DFT results

Crystal & Space group & System & Theory & Result \\
\hline
IrAl$_5$ intermetallic & I4/mcm, #140 & neutral Ir$_{\mathrm{i}}$, 48-atom cell, Al-rich & r2SCAN & formation energy 1.51 eV \\
Ba4Ag2N & - & (010) film, about 12 Å thick (on the ordered crystal's own axes), with Ca for the outermost Ba & HISS & calculated band gap 0.00 eV \\